Simulation summary

hybrid DFT (HSE06) run on MoSnO4 in I4_1/a finished: computed band gap = 2.44 eV
DFT (r2SCAN) run on AuLiS2 in C2/m finished: magnetic moment = 0.00 μB per atom